Calculated properties

- ilmenite NaSbO3 (R-3): r2SCAN+rVV10 density 5.01 g/cm³, energy above competing phases -75 meV/atom, cohesive energy 4.33 eV/atom [experiment: density 4.8 g/cm³ (powder, commercial grade, about 95% pure)]
- BaLaPd₄GeSi₃ (No. 127): r²SCAN formation energy -0.81 eV/atom
- Fe₃Ga₂ (No. 123): r²SCAN density 8.09 g/cm³, energy above competing phases 18 meV/atom, cohesive energy 4.04 eV/atom, states at Fermi level 0.38 per eV per atom
- SrMg₂F₆ (No. 162): TDDFT on the F centre (PBE0, in an embedded cluster) mean energy of the F centre's absorption band by TDDFT 4.25 eV, photon energy of the lowest part of the F centre's band by TDDFT 3.90 eV, splitting of the F centre's band by TDDFT 0.86 eV